HSE run on Cs3Cd2Br2Cl5 [I4/mmm, #139] finished: computed band gap Eg = 3.60 eV